Simulation summary

Task: estimate the DFT (PBEsol) result for PbSn$_2$Se$_3$ (P-3m1, no. 164) (remark: without LO-TO splitting).
Answer: highest Γ-point phonon frequency 157 cm^-1

Task: estimate the mBJ result for Ti3N4 (R-3m).
Answer: conduction-band effective mass 0.45 mₑ

Task: estimate the HSE12s result for NaGaSe$_2$O$_8$ (C2/m, no. 12).
Answer: lowest optical phonon frequency at Γ (imaginary shown as negative) 77.25 cm^-1

Q: What does DFT (PBEsol) give for Ag3AsSe4 (P-43m) (-2.4% biaxial strain in the (111) plane) (remark: without LO-TO splitting)?
A: The highest Γ-point phonon frequency is 228 cm^-1.

Task: estimate the vdW-DF3-opt2 result for Ba$_2$ZrSnO$_6$ (P4/mmm, no. 123).
Answer: hole conductivity effective mass (directional harmonic mean) 1.356 mₑ

Task: estimate the DFT (PBEsol) result for WNb (Fd-3m, no. 227).
Answer: enthalpy of formation -0.07 eV atom⁻¹

Task: estimate the rSCAN result for BeZnS$_2$ (P-4m2, no. 115) (-3% (001) biaxial strain).
Answer: strain energy per atom 13.94 meV per atom and average in-plane stress (tensile positive) -4.469 GPa

Task: estimate the DFT (PBEsol) result for RuRhCdSn (F-43m, no. 216) (remark: without LO-TO splitting).
Answer: highest Γ-point phonon frequency 197 cm^-1